DFT results

SiTe$_{2}$ (silicon ditelluride) (I-42d), temperature: 900, bands: hse06, carriers: electrons, doping: 19 | AMSET without the carriers' screening of phonons (r²SCAN's bands fitted to HSE06's, with spin-orbit coupling) | Seebeck coefficient calculated with AMSET at 900 K and an electron concentration of 10¹⁹ cm⁻³: -431 μV K⁻¹ | n-type PF_max at 900 K calculated with AMSET: 15.8 μW/(cm K²) | maximum n-type power factor along the best axis at 900 K (AMSET): 21.5 μW/(cm K²) | n-type power factor anisotropy at 900 K (AMSET, best-axis peak over worst-axis value at the same doping): 1.7 | peak n-type ZT at 900 K with an assumed lattice thermal conductivity: 0.91
Mg$_{6}$CdO$_{7}$ (R-3m) | hybrid DFT (HSE06) | average volume per atom: 9.8 A^3/atom
Zr$_{3}$Pd$_{3}$Sb$_{4}$ (I-43d) | DFT (r2SCAN) | static k value: 44.8
BaPbLa$_{2}$Ga$_{2}$O$_{8}$ (P2$_{1}$) | DFT (r2SCAN) | average volume per atom: 15.4 A^3/atom
wurtzite zinc(II) oxide (P6$_{3}$mc), temperature: 300 | Boltzmann equation in the hybrid HSE06 | Tr(κ$_{ph}$)/3 at 300 K at the HSE06 level: 56.7 W/(m K) | lowest directional lattice thermal conductivity at 300 K from the Boltzmann transport equation with HSE06: 55.81 W/(m K) | anisotropy factor κ$_{lat}$(max)/κ$_{lat}$(min) at T = 300 K from the BTE with the HSE06 hybrid functional: 1.05 | HSE06-BTE average phonon linewidth normalized by frequency at 300 K: 0.90 % | HSE06 BTE fraction of phonon thermal conductivity arising from intermode tunneling at 300 K: 0.16 % [observed: thermal conductivity 0.54 W/(cm K), or 54 W/(m K) (wurtzite, 300 K)]
Mg$_{4}$Ti$_{2}$Ta$_{3}$N$_{9}$ (P-3m1) | DFT (r2SCAN) | density ρ: 7.84 g/cm3 | E$_{hull}$ (compound itself excluded from the hull): 68 meV per atom | E$_{coh}$: 6.03 eV/atom | N(E$_{F}$): 0.26 per eV per atom
BeAl$_{2}$O$_{4}$ (beryllium aluminum oxide) (R-3), temperature: 300, mass of: Be, mass: 112.0 | Boltzmann equation in r²SCAN, with Be's mass set to 112 | share of κ$_{lat}$ due to interband phonon tunnelling at 300 K (r2SCAN, Boltzmann equation, mass substitution on one element): 2.98 % | relative weight of four-phonon processes in the scattering of heat-conducting phonons at 300 K after changing the mass of one atomic species (r2SCAN Boltzmann transport): 2.9 % | phonon MFP at 50% κ$_{L}$ accumulation at 300 K from the r2SCAN BTE with the atomic mass of one element modified: 194.4 nm | r2SCAN phonon thermal conductivity in the a direction at 300 K from Boltzmann transport theory with one element's mass artificially altered: 18.25 W/(m K) | b-direction κ$_{ph}$ at 300 K from the Peierls–Boltzmann equation at the r²SCAN level, with one element assigned a different atomic mass: 18.25 W/(m K) | r²SCAN Boltzmann transport lattice thermal conductivity κ$_{lat}$ along c at 300 K with an artificial mass for one element: 27.66 W/(m K)
LiAlGeSi$_{6}$As$_{2}$ (P3m1) | DFT (r2SCAN) | ΔH$_{f}$: -0.18 eV/atom